Calculations on LiLu$_4$AlSe$_8$ [No. 216] (-2.4% biaxial strain in the (110) plane) with PBE yield a harmonic mean of the directional hole effective masses of 0.354 mₑ.